First-principles data

* C-type yttria, Hf_Y center, charge 0, spin 1/2, on the Y site with 6 O at a mean 2.28 Å, about C1 symmetry, nucleus: Y with 6 O at 2.24 to 2.38 Å, 3.81 Å from the atom with the most spin: HSE (remark: hardly checked against measurements for such a metal; the orbital term is left out, and may be large; the isotropic part lacks core polarization) smallest-magnitude principal value of the ⁸⁹Y hyperfine tensor -18.7 MHz, ⁸⁹Y hyperfine A-tensor eigenvalue of second-largest magnitude -19.8 MHz, ⁸⁹Y principal hyperfine coupling constant (largest in magnitude) -27.2 MHz